Computed values

HSE06 on r2SCAN geometries run on amorphous 2:1:2 indium-gallium-zinc oxide, O atom (bonded to 2 In, 1 Ga and 1 Zn; 3.92 Å from the defect) at interstitial H (charge -1; as H on metal; nearest metals Zn at 1.8 Å, In at 1.8 Å, Zn at 3.0 Å, Ga at 3.0 Å and In at 3.0 Å) (remark: such values missed their lab check; a learned potential made the glass; usually not the lowest form at this charge; includes a lasting rearrangement of the glass; the sign means little, as η is near 1) finished: quadrupole coupling C_Q of ¹⁷O = -2.71 MHz
B3LYP-D4/C-PCM with no outer waters run on [In(C5H7NO4)(H2O)3]⁺ in aqueous solution, distorted octahedral, singlet, ligand bound by 1 amine N and 2 carboxyl O; ligand, in any protonation state: L-glutamate finished: highest harmonic wavenumber = 3802 cm-1